Task: estimate the r2SCAN result for Zn4MnSe4S (No. 44).
Answer: electron occupation of the 3d subshell per zinc atom 10, barycentre of the filled part of the Zn 3d band referenced to the valence band edge Ev -6.43 eV, electron occupation of the 3d subshell per manganese atom 5.3, barycentre of the filled part of the Mn 3d band referenced to the valence band edge Ev -2.49 eV, electron occupation of the 4p subshell per selenium atom 5.2 and barycentre of the filled part of the Se 4p band referenced to the valence band edge Ev -2.49 eV